Compound  Space group  System  Theory  Remark  Result
CaRhAsF  P4/nmm, no. 129  neutral Ca-site vacancy (V_Ca), 32 atoms per supercell  HSE06  -  density of states N(E) averaged over approximately EF ± 0.4 eV 0.261 states/eV per atom
ZrPtIn  F-43m, no. 216  (110) slab, 6.7 Å thick  HSE06  -  work function φ 3.77 eV
TiWMn4  F-43m, no. 216  neutral Ti-site vacancy (V_Ti), supercell size: 24 atoms, reference: pure elements  r²SCAN+SOC  doubtful: it includes the strain energy of another functional's geometry  formation enthalpy 3.80 eV
scandium aluminate perovskite  Pnma, no. 62  Hf substitutional on Al (Hf_Al), site fraction 1/8  HISS  doubtful: differences from other cells or methods may come from unequal k-meshes, smearings or other settings  largest on-site spin moment 0.200 Bohr magnetons
CoPbO6At  P312, no. 149  -  PBEsol  -  Hill shear modulus 39.97 GPa; Young's modulus (Voigt–Reuss–Hill average) 104.1 GPa; elastic modulus C11 206.4 GPa; elastic modulus C12 105.8 GPa; elastic modulus C13 60.90 GPa; elastic modulus C33 72.07 GPa
Ga2Al2PAs3  Pmm2, no. 25  -  HSEsol  -  atomic volume 21.8 Å^3/atom
Fe3O4  Cmcm  Ir substituting for Fe (site 1 of 2), 1 in 18  HSE06  not the ground state; doubtful: the cells may differ in a second way, such as a distortion that only some of them made, so their differences needn't come from the stated change  total spin magnetic moment of the cell 77 Bohr magnetons; largest on-site spin moment 4.121 Bohr magnetons
Au5InGe  P4/mmm  Sn substituting for In, 1 in 4  r²SCAN+SOC  doubtful: it includes the strain energy of another functional's geometry  substitution energy 0.61 eV